DFT results

When K₃PaBr₆ (P2₁/c) is calculated with r2SCAN+rVV10 shifted to the HSE06 gap, the n(589 nm) for E ⊥ bc is 1.45, the b-axis refractive index at 589 nm is 1.65 and the index of refraction along c at a wavelength of 589 nm is 1.64.
We ran r2SCAN+rVV10 shifted to the HSE06 gap on NaPbYBr₆ (P3̄1c) and found that its n(E ⊥ c) at 589 nm is 2.05 and its index of refraction along c at a wavelength of 589 nm is 2.03.
When Sr2Cu(HSeO3)2(SeO3)2 (P-1) is calculated with r2SCAN shifted to the HSE06 gap, the n(589 nm) at 47° from the b axis is 1.69, the refractive index at 33° from [001] at a wavelength of 589 nm is 1.80 and the refractive index n at 10° from [100] (λ = 589 nm) is 1.84.
We ran r2SCAN shifted to the HSE06 gap with spin–orbit coupling on Na3BaCa2BiSb2 (Amm2) and found that its na(589 nm) is 3.64, its b-axis refractive index at 589 nm is 3.99 and its index of refraction along c at a wavelength of 589 nm is 4.25.
When La₃YSc₄O₁₂ (Pm) is calculated with r2SCAN shifted to the HSE06 gap, the b-axis refractive index at 589 nm is 2.04, the refractive index at 17° from [001] at a wavelength of 589 nm is 2.07 and the refractive index n at 17° from [100] (λ = 589 nm) is 2.08.
When magnesium sulphate (MgSO₄) (I4̄) is calculated with r2SCAN shifted to the HSE06 gap, the n(E ⊥ c) at 589 nm is 1.43 and the index of refraction along c at a wavelength of 589 nm is 1.42. Experiment gives MgSO4 (phase not stated) a refractive index of 1.56 (293 K). Experiment gives MgSO4 (rhombic) a refractive index of 1.56 (at 589 nm).
When KMnP (P4/nmm) is calculated with r2SCAN shifted to the HSE06 gap, the n(E ⊥ c) at 589 nm is 3.44 and the index of refraction along c at a wavelength of 589 nm is 2.82.
When barium copper niobate (Ba₃CuNb₂O₉) (C2/m) is calculated with r2SCAN shifted to the HSE06 gap, the refractive index at 25° from [001] at a wavelength of 589 nm is 2.09, the b-axis refractive index at 589 nm is 2.10 and the refractive index n at 28° from [100] (λ = 589 nm) is 2.13.
We ran r2SCAN shifted to the HSE06 gap on Li₃CuB₃O₇ (P1̄) and found that its refractive index n at 27° from [100] (λ = 589 nm) is 1.52, its n(589 nm) at 22° from the b axis is 1.68 and its refractive index at 19° from [001] at a wavelength of 589 nm is 1.69.
We ran r2SCAN+rVV10 shifted to the HSE06 gap on C16H10Br2F4N6O2 (P-1) and found that its refractive index n at 45° from [100] (λ = 589 nm) is 1.56, its n(589 nm) at 24° from the b axis is 1.83 and its refractive index at 589 nm for light polarized in a second direction, also 45° from a is 1.99.
When Tl2Ag2ThTe4 (C2/m) is calculated with r2SCAN+rVV10 shifted to the HSE06 gap, the index of refraction along c at a wavelength of 589 nm is 3.97, the b-axis refractive index at 589 nm is 3.98 and the n(589 nm) for E ⊥ bc is 4.07.
We ran r2SCAN+rVV10 shifted to the HSE06 gap on C₇H₄N₂O₂Se (P2₁) and found that its principal refractive index at 589 nm (axis close to the bc-plane normal) is 1.69, its b-axis refractive index at 589 nm is 2.05 and its refractive index at 4° from [001] at a wavelength of 589 nm is 2.43.
We ran r2SCAN+rVV10 shifted to the HSE06 gap on Rb₂LaUTe₄ (P2/m) and found that its refractive index at 9° from [001] at a wavelength of 589 nm is 2.30, its b-axis refractive index at 589 nm is 2.34 and its principal refractive index at 589 nm (axis close to the bc-plane normal) is 2.34.
We ran r2SCAN+rVV10 shifted to the HSE06 gap on PuSBr (Pmmn) and found that its na(589 nm) is 2.30, its b-axis refractive index at 589 nm is 2.28 and its index of refraction along c at a wavelength of 589 nm is 2.11.
When Ge₂SiS₄ (P2₁/c) is calculated with r2SCAN+rVV10 shifted to the HSE06 gap, the b-axis refractive index at 589 nm is 2.69, the principal refractive index at 589 nm (axis close to the bc-plane normal) is 2.75 and the refractive index at 3° from [001] at a wavelength of 589 nm is 2.83.
We ran r2SCAN shifted to the HSE06 gap on SrWON2 (Pca21) and found that its na(589 nm) is 3.46, its b-axis refractive index at 589 nm is 2.92 and its index of refraction along c at a wavelength of 589 nm is 2.82.
We ran r2SCAN+U shifted to the HSE06 gap on Ag₂FeAlO₄ (P3̄m1) and found that its n(E ⊥ c) at 589 nm is 2.55 and its index of refraction along c at a wavelength of 589 nm is 2.43.
When Cs₁₃Nb₂In₆As₁₀ (P1̄) is calculated with r2SCAN+rVV10 shifted to the HSE06 gap, the refractive index at 38° from [001] at a wavelength of 589 nm is 2.95, the n(589 nm) at 53° from the b axis is 3.15 and the refractive index n at 41° from [100] (λ = 589 nm) is 3.74.
When Rb2UO2Cl4·2H2O (P-1) is calculated with r2SCAN shifted to the HSE06 gap with spin–orbit coupling, the na(589 nm) is 1.64, the n(589 nm) at 50° from the b axis is 1.65 and the refractive index at 37° from [001] at a wavelength of 589 nm is 1.67.
We ran r2SCAN shifted to the HSE06 gap on ScAl3C3 (P63/mmc) and found that its n(E ⊥ c) at 589 nm is 3.36 and its index of refraction along c at a wavelength of 589 nm is 3.51.
We ran r2SCAN shifted to the HSE06 gap on Sr₂CaF₇ (C2/m) and found that its refractive index at 34° from [001] at a wavelength of 589 nm is 1.30, its refractive index n at 36° from [100] (λ = 589 nm) is 1.73 and its b-axis refractive index at 589 nm is 2.02.
We ran r2SCAN+rVV10 shifted to the HSE06 gap on barium hafnium sulfide (BaHfS₃) (R3̄) and found that its n(E ⊥ c) at 589 nm is 2.54 and its index of refraction along c at a wavelength of 589 nm is 2.56.
When K₂Ac₂PaTe₆ (C2/m) is calculated with r2SCAN+rVV10 shifted to the HSE06 gap, the refractive index at 589 nm normal to the ab plane is 2.24, the na(589 nm) is 2.44 and the b-axis refractive index at 589 nm is 2.45.
When RbPu(CO₃)₂ (C2/c) is calculated with r2SCAN shifted to the HSE06 gap, the refractive index at 18° from [001] at a wavelength of 589 nm is 1.60, the b-axis refractive index at 589 nm is 1.69 and the refractive index n at 39° from [100] (λ = 589 nm) is 1.71.